{"formula": "corundum-type In2O3", "sg": "R-3c", "case": "(0001) surface, 7.2 Å film", "xc": "PBEsol+D3", "ionization energy [eV]": 7.15, "lab value": "In2O3 (Ia-3): ionisation energy 8.15 eV"}